Computed values

Hf3ZrS4Se4 (Pm), sheet, 2 layers / HSE / calculated VBM–CBM gap 1.3 eV
S4 Sn1 Zr1 (P2/m, No. 10) / r2SCAN+rVV10 / calculated smallest valence-to-conduction band gap at the same k-point 0.967 eV
Ge2 Mg1 O5 (Cmcm, No. 63) / GGA-PBE / enthalpy of formation -1.8 eV/atom
Cd1 Te2 Zn1(11-20) slab (R3m, No. 160), 8.9-Å-thick slab / PBE0@PBE / ionisation energy 6.1 eV
Si4 Ti1 W1(110) slab (F222, No. 22), 6.1-Å-thick slab / PET-OMat-S (machine-learned potential) / surface energy per unit area 2.4 J/m^2
C1 Hf1 N2 Ti2 (P3m1, No. 156), Nb_Hf, 1 out of 4 / r²SCAN / DOS within ~0.4 eV of E_F 0.364 states/eV per atom
As2 P4 Pb1 Sn2 Zn3 (I212121, No. 24) / GGA-PBEsol (remark: doubtful: it includes the strain energy of another functional's geometry) / alloy formation enthalpy from the P-4m2 parent compounds Zn3PbSn2P6 and Zn3PbSn2As6 1.142 meV atom⁻¹
Lu1 Ni3 Sb3 Y2 (P3m1, No. 156) / GGA-PBE / atomic volume 21 Å³ per atom